Computed values

r2SCAN predicts that Ni3Sb [P63/mmc] has a formation energy of -0.08 eV/atom. Experimentally, Ni3Sb (δ, Pmmn) has a formation enthalpy of -75.3 kJ/mol.

PET-OMat-S (machine-learned potential) gives Ga3AsSb2 [I-4m2, #119] a formation energy of -0.18 eV/atom.

PET-OMat-S (machine-learned potential) gives HfPt6Si6 [P6/mmm, #191] a formation energy of -0.41 eV/atom.

MACE-MPA-0 (machine-learned potential) gives ScGaAl2O6 [R3, #146] a formation energy of -2.97 eV/atom.

LAK gives MnNiF4 [Cmmm, #65] (remark: not the ground state; doubtful: it includes the strain energy of another functional's geometry) a formation energy of -2.84 eV/atom.

PBEsol predicts that Rb2HgF4 [I4/mmm, #139] has a formation energy of -2.18 eV/atom.

r2SCAN predicts that VSnS4 [Cmmm, #65] (remark: doubtful: it includes the strain energy of another functional's geometry) has a formation energy of -0.58 eV/atom.

revTPSS predicts that ordered Sn0.5Ge0.5 [C2/m, #12] has a formation energy of 0.01 eV/atom.